Simulation summary

Zr(NEtMe)4 adsorbed on GaN(0001), with OH on three in four of the top Ga atoms and H2O on the rest, intact molecule, surface coverage 0.95 nm^-2 | r2SCAN+rVV10 (remark: the slab has an unscreened polarization field; the surface is metastable, as it has a lower form; at best metastable, as a reacted form is lower in r2SCAN+rVV10) | shortest bond length between an Zr atom of the adsorbate and an O atom of the surface: 2.47 angstrom | minimum H-bond length, surface O-H···N (H···acceptor distance): 1.85 angstrom | largest adsorption-induced change in Zr-N bond length: 0.088 angstrom | largest adsorption-induced change in C-N bond length: 0.019 angstrom | largest adsorption-induced change in C-H bond length: -0.011 angstrom